Calculated properties

| crystal | space group | system | method | result |
|---|---|---|---|---|
| Ag16BiMg8Ga7F56 | C2/m | - | r²SCAN | cell volume per atom 13.1 Å^3/atom |
| HfTi2N4 | Cmcm | temperature: 1600 | PET-MAD, by classical dynamics | mean linear thermal expansion coefficient from 300 to 1600 K by molecular dynamics with a universal interatomic potential 10.6 ×10⁻⁶ K⁻¹ |
| Sr2CuAl7 | P4mm | - | r2SCAN+rVV10 | modulus of rigidity (G) 45 GPa; Young modulus 109 GPa |
| Hf3PtN | Cmcm | - | r²SCAN | lowest antisite pair formation energy 4.71 eV |